Computed values

compound	symmetry	case	method	energy relative to the unstrained structure [meV atom⁻¹]	mean in-plane stress (negative in compression) [GPa]
CFTS	Fmm2, #42	biaxially strained by +3% in the (001) plane, cell otherwise fixed	SevenNet-l3i5 (machine-learned potential)	14.81	3.602